{"formula": "hexagonal Ti6Ge2Ta", "sg": "P-62m, no. 189", "xc": "SCAN", "remark": "doubtful: it includes the strain energy of another functional's geometry", "energy of formation [eV per atom]": -0.33}
{"formula": "CSe2", "sg": "P42/mnm", "case": "at 4 GPa, started as P41212", "xc": "LDA", "remark": "doubtful: it includes the strain energy of another functional's geometry", "enthalpy relative to the P42/mnm structure [meV/atom]": 6.40}
{"formula": "BaSrSc4O8", "sg": "P-31m", "xc": "PBEsol", "remark": "without LO-TO splitting", "top optical phonon [cm⁻¹]": 805}
{"formula": "monoclinic Sr2GeO2Se2", "sg": "C2/m, no. 12", "case": "keeping the Sr2GeO2S2 lattice", "xc": "r2SCAN", "remark": "doubtful", "mean electron mass [electron masses]": 1.06}
{"formula": "cubic GeC2N4", "sg": "Pn-3m, no. 224", "xc": "PBEsol", "volume [Å³ per atom]": 23.5}
{"formula": "cubic Cr7Ge", "sg": "Pm-3, no. 200", "case": "(111) plane strained biaxially by +2%", "xc": "r2SCAN", "lattice constant a [Å]": 4.565, "density [g/cm³]": 7.628, "longest distance from Cr to its first shell of neighbours [Å]": 2.825, "strain normal to the (111) plane [%]": -2.027}
{"formula": "triclinic C12H16Cl2AuN4O2", "sg": "P-1, no. 2", "case": "(001) plane strained biaxially by +1.6%", "xc": "HSE06+D3(BJ)", "volume [Å³ per atom]": 10.4}
{"formula": "Y3Ru2In", "sg": "P4/mmm", "case": "-1% uniaxial strain along [100]", "xc": "PBEsol", "calculated band gap [eV]": 0.00}